[HSE06] ZrRu3C (space group Pm-3m, #221): density = 10.19 g/cm³, energy above competing phases = -124 meV/atom
[r²SCAN+rVV10] NaCu9 (space group P4/nmm, #129): density = 7.13 g/cm³, energy above competing phases = 76 meV/atom, cohesive energy = 3.76 eV/atom, states at Fermi level = 0.32 per eV per atom
[HSE06] NaTa(BO3)2 (space group R-3, #148): calculated least direct gap = 6.03 eV
[G₀W₀@r²SCAN (with r²SCAN's spin-orbit coupling added)] As2Se3 (space group C2/m, #12): calculated least direct gap by G0W0 with spin-orbit coupling = 1.08 eV, calculated excess of the least direct gap over the band gap by G0W0 with spin-orbit coupling = 0.03 eV
[r²SCAN] NbAs (space group I4_1md, #109), (114) slab: surface energy = 2.05 J/m²
[HSE06] Sr2HfO4 (space group Pbca, #61): volume = 15.2 Å³ per atom
[r²SCAN] Mn8Ir9Au5Al4 (space group Cmmm, #65), (010) slab: adsorption energy of whole H2O in r2SCAN = -0.22 eV
[r²SCAN+rVV10] RhSbS (space group Pca2_1, #29): formation energy = -0.69 eV per atom
[HSE06] Ge3Si3AsN7 (space group P31c, #159): calculated least direct gap = 4.02 eV, calculated band gap with spin-orbit coupling = 3.98 eV, density = 4.74 g/cm³, energy above competing phases = 150 meV/atom
[r²SCAN+rVV10] Bi3B4Br5 (space group R3): formation energy = -0.41 eV per atom
[r²SCAN] α-Bi2Ti4O11: density = 6.24 g/cm³, energy above competing phases = -5 meV/atom, cohesive energy = 5.94 eV/atom [expt.: density = 6.1 g/cm³ (single crystal, pycnometric)]
[r²SCAN] Ba5Hf4NbN10 (space group P4/n, #85): density = 7.66 g/cm³, energy above competing phases = 26 meV/atom, cohesive energy = 5.99 eV/atom, states at Fermi level = 0.18 per eV per atom
[r²SCAN] alpha-BaAl2Ge2, (001) slab: work function = 2.91 eV
[HSE06 with spin-orbit coupling where it matters, at 300 K] Ba2HfSnO6 (space group Fm-3m, #225): density-of-states mass of the electrons in HSE06 = 0.36 mₑ
[DD-r²SCANH with spin-orbit coupling] LiZnSiPN4 (space group I-4, #82): excess of the least direct gap over the band gap by DD-r2SCANH = 0.60 eV
[r²SCAN] GdY2In3O9 (space group P6_3cm, #185): shear modulus = 63 GPa, Young's modulus = 168 GPa
[r²SCAN] NiZnP (space group F-43m, #216), (111) slab, no spin: surface energy = 0.97 J/m²
[r²SCAN+rVV10] ordered WTe0.5Se1.5 (space group P-3m1, #164): volume = 21.9 Å³ per atom
[r²SCAN] KBa23Bi15O60(SO4) (space group R3m, #160): density = 6.42 g/cm³, energy above competing phases = 98 meV/atom, cohesive energy = 4.50 eV/atom
[PBEsol] RaAcS2 (space group R-3m), (10-17) surface: work function = 2.40 eV
[r²SCAN] LiPrO2 (space group P21/c), interstitial H (remark: 4f moments left out): binding energy of one added H atom = -1.93 eV, volume that one added H atom takes up = 5.1 Å³, change of the cell's net moment with one H atom added = 1 μB
[r²SCAN+rVV10] Cs2GeSe3 (space group C2/m): share of the positive part of the expansion at 300 K that modes with a negative Grüneisen parameter cancel, by r2SCAN = 2 %
[r²SCAN+U] AgFeW2O8 (space group P2/c, #13): largest atomic moment = 3.96 μB, magnetisation = 0.00 T, lead of parallel spins over the best other order = -1 meV per magnetic atom
[r²SCAN] Sm4LuAg8In3 (space group Pm-3m, #221): volume = 22.3 Å³ per atom
[the Bethe-Salpeter equation (on r²SCAN's bands, from HSE06's gap)] La8O8NS2F (space group P2/m, #10), gap: HSE06: photon energy of the first bright exciton (counted from HSE06's gap) = 3.08 eV
[r²SCAN+rVV10] La3Cu3As4 (space group I-43d): formation energy = -1.04 eV per atom
[HSE06] LaAcN2 (space group R-3m): calculated least direct gap = 0.62 eV, calculated band gap with spin-orbit coupling = 0.43 eV
[r²SCAN] Ca9B6N11 (space group P4mm, #99), no spin: density = 2.56 g/cm³, cohesive energy = 5.41 eV/atom, states at Fermi level = 0.327 per eV per atom
[r²SCAN+U] Ca8Ni15AlO24(O2)8 (space group Pm, #6): bulk modulus = 100 GPa
[r²SCAN+rVV10] KSc3Te4 (space group R-3m): calculated band gap = 0.00 eV
[r²SCAN] ThAu2AlSi (space group P4/nmm, #129): net magnetic moment = 0.00 μB per atom
[r²SCAN] U4Hf3P8 (space group R-3m, #166): formation energy = -1.26 eV per atom